Computed values

Formula, Space group, Functional, Heat of formation [eV per atom]
KGe2SbTe4, C2/m, r2SCAN+rVV10, -0.30